Calculated properties

| Formula | Case | Functional | Remark | Si 2p3/2 core-level binding energy (CLBE, from the surface's pre-adsorption vacuum level, aligned to one measured peak) [eV] |
|---|---|---|---|---|
| fluorinated m-HfO2(001) with 7.6 bridging F/nm² | Si atom (bonded to N and 3 C; one of 2 alike) of intact adsorbed SiMe3(NHSiMe3), surface concentration Γ = 0.95 nm⁻² | r2SCAN ΔSCF on r2SCAN+rVV10 geometries | its lab check passed, but had no case like this; one of several forms of this termination; the surface is metastable, as it has a lower form | 105.99 |